{"compound": "Ti diffusion along the Σ9 (221)[1-10] STGB in fcc Ir", "method": "r2SCAN", "remark": "this method missed its lab check", "E_m of the substitutional Ti–Ir vacancy pair along [1-10] [eV]": 1.81, "E_m of the substitutional Ti–Ir vacancy pair along [11-4] [eV]": 2.33, "Ti interstitial/interstitialcy migration energy, [1-10] direction [eV]": 0.93, "Ti interstitial/interstitialcy migration energy, [11-4] direction [eV]": 2.02}